Calculated properties

r2SCAN run on K3Y(BO3)2 in Pnnm finished: effective electron mass in the a direction = 0.43 m0, electron mass parallel to the b-axis = 0.68 m0, electron effective mass along the c axis = 0.69 m0
r2SCAN+rVV10 run on Sr₂YPaAs₄ in P2/m, no. 10 finished: E_above_hull = 8 meV/atom, cohesive energy Ec = 4.94 eV atom⁻¹, mass density = 6.00 g/cm³, ΔHf (incl. SOC) = -1.531 eV atom⁻¹